Crystal	Space group	Case	Method	Remark	Defect concentration for a 10% reduction in lattice thermal conductivity at 300 K [cm⁻³]	Defect concentration for a 50% reduction in lattice thermal conductivity at 300 K [cm⁻³]
zinc blende BN	-	Fe on the B site, +1 charge state, excluding phonon scattering by free carriers	r²SCAN + T-matrix and Boltzmann transport	this method missed its lab check on dopants that give free carriers; the defect's scattering is probably a little low	3.7e+18	7.6e+19
zinc blende BP	F-43m, cubic	As on the B site, +2 charge state, excluding phonon scattering by free carriers	PBEsol (partly with r²SCAN force constants) + T-matrix and Boltzmann transport	the same calculation in r2SCAN missed its lab check on dopants that give free carriers; from a small supercell, whose images affect the defect strongly	1.4e+18	3.5e+19